Simulation summary

Task: estimate the r2SCAN meta-GGA result for a neutral O vacancy (next to 5 Mg and 1 Zn) in Mg6VZnO8 (P4/mmm) (32-atom cell).
Answer: total spin magnetic moment of the cell 6 μ_B and largest single-site spin moment (m_max) 2.358 μ_B

Task: estimate the r2SCAN meta-GGA result for the point defect Cu_Fe (next to 6 Ga and 3 U) in U3Fe2PtGa3 (#143) (sublattice concentration 1/6) (remark: doubtful: it includes the strain energy of another functional's geometry).
Answer: energy of substitution -0.28 eV